First-principles data

r²SCAN+rVV10 predicts that the 121Sb nuclear gamma resonance (NGR) spectrum of monoclinic RuSb₄ (#15) has an average Mössbauer isomer shift (IS) referenced to InSb of -0.49 mm/s.